Simulation summary

compound	system	method	shortest Co-Co bond distance [Å]	largest bond length d(Co–Co) [Å]	d(Co–F_ads) [Å]
bare Co(0001)	surface Co atom (bonded to 9 Co, and to F of the adsorbate; 0.2 Å above the adsorbate-free surface's top heavy atom; one of 2 alike) beside intact adsorbed HfF4, coverage 1.19 per nm²	r²SCAN+rVV10	2.45	2.52	2.09